Formula & Symmetry & System & Theory & Remark & Planar fault energy [mJ/m²] \\
\hline
aluminum antimonide & F$\bar{4}$3m & shifted (110) APB, after in-plane rigid-body translation from the ideal configuration & r2SCAN & not checked against measurements & 528 \\
iridium & Fm$\bar{3}$m & hexagonal stacking inclusion, four layers thick, on (111), both interfaces combined & PBEsol on r2SCAN geometries & not checked against measurements & 828 \\
AlIr & Pm$\bar{3}$m & (112) antiphase boundary, shift vector 1/2[11$\bar{1}$], laterally offset from the ideal fault structure & RPBE on r2SCAN geometries & the same calculation in r2SCAN missed its lab check & 920 \\
Mg & P63/mmc & inclusion of four cubically stacked layers on (0001), both faces together & PBEsol on r2SCAN geometries & not checked against measurements & 80.1 \\
silicon & Fd$\bar{3}$m & (111) coherent twin boundary, n = 10×10²⁰ cm⁻³ & r2SCAN & not checked against measurements & 31.6 \\
cadmium telluride & F$\bar{4}$3m & (111) ISF, p-type, carrier concentration 10×10²⁰ cm⁻³ & PBEsol on r2SCAN geometries & not checked against measurements & 12.9 \\
scandium trialuminide & Pm$\bar{3}$m & extrinsic superlattice stacking fault on (111), two-layer fault, R = 1/3[$\bar{1}$$\bar{1}$2] per layer & r2SCAN & this method missed its lab check & 141 \\
InN & P63mc & I2 stacking fault on (0001), with 10×10²⁰ free electrons per cm³ & HSE06 on r2SCAN geometries & not checked against measurements; the cell has little or no gap & 86.5 \\
titanium aluminide & P4/mmm & CSF on the (111) plane, rigid-body shift (1/6)[$\bar{2}$11] & PBEsol on r2SCAN geometries & the same calculation in r2SCAN missed its lab check & 346 \\
silicon carbide & P6$_{3}$mc & (3,1) single Shockley-type stacking fault on (0001), 4H polytype, Zhdanov notation read towards the Si face, free-hole concentration p = 2×10²⁰ cm⁻³ & r2SCAN & not checked against measurements & 14.8 \\
Ta & Im-3m & coherent twin boundary on (112), after sliding sideways from the ideal structure, under 3% compressive strain along the plane's normal, counting the work against that constant stress & PBEsol on r2SCAN geometries & not checked against measurements & 300 \\
gallium phosphide & P6$_{3}$mc & I$_{2}$ stacking fault on (0001) & PBEsol on r2SCAN geometries & - & -45.6 \\